DFT results

Within BEEF-vdW, NbCoSr3N4 (P2_1/c) (compare: mixture) is found to have a formation energy in BEEF-vdW of -0.854 eV per atom, a spread of the formation energy over BEEF-vdW's ensemble of 0.243 eV per atom, a spread of the energy above the mixture of its competing phases of 9 meV per atom and a share of the ensemble in which it lies below the mixture of its competing phases of 0.00 %.